compound	space group	theory	remark	result
AgCuZnSnTe4	I-4	Boltzmann equation in r2SCAN+rVV10	without scattering by electrons	lattice thermal conductivity anisotropy κ_max/κ_min at 300 K (dispersion-corrected r2SCAN) 1.2; vdW-corrected r2SCAN phonon thermal conductivity κph in the direction of poorest heat conduction at 300 K 2.94 W/m·K; directionally averaged lattice thermal conductivity κL at 300 K from the r2SCAN phonon BTE 3.33 W/m·K
InAsTe3	P21/m	Boltzmann equation in r2SCAN+rVV10	without scattering by electrons	lattice thermal conductivity anisotropy κ_max/κ_min at 300 K (dispersion-corrected r2SCAN) 3.37; vdW-corrected r2SCAN phonon thermal conductivity κph in the direction of poorest heat conduction at 300 K 0.48 W/m·K; directionally averaged lattice thermal conductivity κL at 300 K from the r2SCAN phonon BTE 1.11 W/m·K
copper aluminum sulfide Cu2AlS3	Cc	Boltzmann equation in r2SCAN+rVV10	without scattering by electrons; metallic, and in good metals electrons carry most of the heat; the lattice part leaves out scattering by electrons, so may be too high	lattice thermal conductivity anisotropy κ_max/κ_min at 300 K (dispersion-corrected r2SCAN) 1.18; vdW-corrected r2SCAN phonon thermal conductivity κph in the direction of poorest heat conduction at 300 K 10.34 W/m·K; directionally averaged lattice thermal conductivity κL at 300 K from the r2SCAN phonon BTE 11.21 W/m·K
GeSiTe3	P-31m	Boltzmann equation in r2SCAN+rVV10	without scattering by electrons; metallic, and in good metals electrons carry most of the heat; the lattice part leaves out scattering by electrons, so may be too high	lattice thermal conductivity anisotropy κ_max/κ_min at 300 K (dispersion-corrected r2SCAN) 2.87; vdW-corrected r2SCAN phonon thermal conductivity κph in the direction of poorest heat conduction at 300 K 1.03 W/m·K